Simulation summary

Within r2SCAN, O diffusion along the Σ13 (510)[001] symmetric tilt grain boundary in bcc Mo (remark: this method missed its lab check) is found to have a diffusion activation energy along [001], including any defect formation of 0.63 eV and a diffusion activation energy along [1-50], including any defect formation of 2.43 eV.
Within r2SCAN, Al diffusion along the Σ5 (310)[001] symmetric tilt grain boundary in fcc Cu (remark: this method missed its lab check) is found to have a diffusion activation energy along [001], including any defect formation of 0.92 eV.